Simulation summary

Formula, Symmetry, Case, Theory, Median free path ℓ of the phonons that carry heat [nm], Thermal-conductivity-weighted median phonon group velocity [km s⁻¹], Median lifetime of heat-carrying phonons [ps]
CaTa4O11, P6322, at 300 K, r²SCAN, 20, 2.8, 5.9
Rb2CoS2, #72, 300 K, r2SCAN+rVV10, 17, 1.8, 7.8
MnNb4O12, #1, 300 K, r2SCAN+U, 35, 3.1, 9.2
LiSrAs, #62, 600 K, r²SCAN, 7.7, 2.4, 3.2
LiTaO2, #194, 300 K, r²SCAN, 41, 3.6, 12
CsGdS2, P63/mmc, at 600 K, r2SCAN+rVV10, 12, 2.0, 6.2
Ga-jadeite (NaGaSi2O6), -, 600 K, r²SCAN, 9.7, 3.9, 2.5
Sr2LaPtO6, #14, 300 K, r²SCAN, 20, 2.5, 7.0
Cs4Pa3US12, #229, 600 K, r2SCAN+rVV10, 6.8, 2.4, 2.8
CaMg5Se6, #12, 300 K, r²SCAN, 20, 2.8, 6.8
Mg2CdO3, #9, 600 K, r²SCAN, 53, 3.0, 16
BaFe2O4, Cmc21, at 300 K, r2SCAN+U, 40, 2.5, 13
BiIn2SbTe4, #10, 300 K, r2SCAN+rVV10, 8.9, 1.5, 5.4
rhombohedral Sb, #166, 300 K, r2SCAN+rVV10, 34, 1.7, 18
Y(SeO3)F, #14, 600 K, r²SCAN, 9.0, 2.6, 2.8
ZnGaAsS, #160, 600 K, r²SCAN, 83, 2.8, 29
Ba3Se2S, #15, 600 K, r2SCAN+rVV10, 21, 1.9, 9.9
Ge2TeS2, #9, 300 K, r2SCAN+rVV10, 12, 1.3, 8.2
SrEr2O4, #62, 600 K, r²SCAN, 13, 2.6, 4.4
La2HfSe5, #62, 300 K, r²SCAN, 16, 1.9, 7.5
Ga2GeO5, #58, 300 K, r²SCAN, 11, 3.1, 3.0
CuAl5Se8, #5, 300 K, r²SCAN, 130, 2.5, 47
Ba3CaRu2O9, #164, 600 K, r²SCAN, 13, 2.8, 4.2
MgCdSn2As4, #82, 300 K, r2SCAN+rVV10, 230, 2.0, 89
Dy2CuB8O16, #14, 600 K, r²SCAN, 5.5, 2.7, 2.1
MgNiSi2O6, #15, 600 K, r2SCAN+U, 18, 4.4, 3.8
Mg3CdS4, #215, 600 K, r²SCAN, 37, 2.9, 15
Ba3ZrIr2O9, P63/mmc, at 600 K, r²SCAN, 16, 2.6, 6.2
CoP2, #14, 600 K, r²SCAN, 33, 4.3, 8.6
CaY3Mn4O12, #6, 600 K, r2SCAN+U, 9.7, 3.4, 2.5
Ba2Bi2O5, #14, 300 K, r²SCAN, 5.3, 1.8, 3.5
delta1-LiZnPO4, -, 600 K, r²SCAN, 34, 2.8, 11